Computed values

MACE-MPA-0 (machine-learned potential) gives Li<sub>3</sub>Mg (I4/mmm, #139) a mean atomic volume of 20.1 Å^3/atom.

r2SCAN meta-GGA gives AgCo<sub>4</sub>Ni<sub>3</sub> (P3m1, #156) (biaxially strained by -2.25% in the (0001) plane) a mean atomic volume of 11.2 Å^3/atom.